Simulation summary

PBEsol, Reuss's bound at 300 K predicts that BeB2 (Cmcm, no. 63) has a B_R (300 K, PBEsol) of 160 GPa. As measured, BeB2 (P6/mmm) has a bulk modulus of 163 GPa (ceramic, contains a small amount of Be2B, sample density 2.25 g/cm3).
PBEsol, Reuss's bound at 300 K gives PaSmN2 (R-3m, no. 166) a B_R (300 K, PBEsol) of 184 GPa.
PBEsol, Reuss's bound at 300 K gives Pt2PdTa (P21/m, no. 11) a B_R (300 K, PBEsol) of 267.7 GPa.
PBEsol, Reuss's bound at 300 K predicts that Tl3Ca (Pm-3m, no. 221) has a B_R (300 K, PBEsol) of 34 GPa.
PBEsol, Reuss's bound at 300 K predicts that BiPb2Tl (P4/mmm, no. 123) has a B_R (300 K, PBEsol) of 41.4 GPa.
PBEsol, Reuss's bound at 300 K gives InPmTe2 (R-3m, no. 166) a B_R (300 K, PBEsol) of 29 GPa.
PBEsol, Reuss's bound at 300 K predicts that epsilon-SnAg3 has a B_R (300 K, PBEsol) of 91 GPa.
PBEsol, Reuss's bound at 300 K predicts that Cd2HgLi (Cmcm, no. 63) has a B_R (300 K, PBEsol) of 46 GPa.
PBEsol, Reuss's bound at 300 K predicts that Zn7Mo (Fm-3m, no. 225) has a B_R (300 K, PBEsol) of 112.2 GPa.
PBEsol, Reuss's bound at 300 K gives Ga3PtSc2 (P3m1, no. 156) a B_R (300 K, PBEsol) of 85 GPa.
PBEsol, Reuss's bound at 300 K gives Y2PSe (I41/amd, no. 141) a B_R (300 K, PBEsol) of 86 GPa.
PBEsol, Reuss's bound at 300 K gives SnPdAc (Imm2, no. 44) a B_R (300 K, PBEsol) of 65.4 GPa.
PBEsol, Reuss's bound at 300 K predicts that W3HfN (P4/nmm, no. 129) has a B_R (300 K, PBEsol) of 295 GPa.
PBEsol, Reuss's bound at 300 K predicts that Zr2HgN (P63/mmc) has a B_R (300 K, PBEsol) of 144 GPa.
PBEsol, Reuss's bound at 300 K gives TlTm (Pm-3m, no. 221) a B_R (300 K, PBEsol) of 61 GPa.
PBEsol, Reuss's bound at 300 K predicts that Mg2Er Laves phase has a B_R (300 K, PBEsol) of 43.2 GPa.
PBEsol, Reuss's bound at 300 K gives CdNaSb (F-43m, no. 216) a B_R (300 K, PBEsol) of 33 GPa.
PBEsol, Reuss's bound at 300 K predicts that Ni4ZnO5 (I4/m, no. 87) has a B_R (300 K, PBEsol) of 203.4 GPa.
PBEsol, Reuss's bound at 300 K predicts that BaB2C5 (C2, no. 5) has a B_R (300 K, PBEsol) of 101.1 GPa.
PBEsol, Reuss's bound at 300 K gives ScY (Fd-3m, no. 227) a B_R (300 K, PBEsol) of 44 GPa.
PBEsol, Reuss's bound at 300 K predicts that NiIn2 (I4/mcm) has a B_R (300 K, PBEsol) of 81.4 GPa.
PBEsol, Reuss's bound at 300 K predicts that NbZr2C3 (P-3m1, no. 164) has a B_R (300 K, PBEsol) of 255.8 GPa.
PBEsol, Reuss's bound at 300 K predicts that Ti2HfO (Cmmm, no. 65) has a B_R (300 K, PBEsol) of 155 GPa.
PBEsol, Reuss's bound at 300 K predicts that NbB2 (R-3m, no. 166) has a B_R (300 K, PBEsol) of 278 GPa.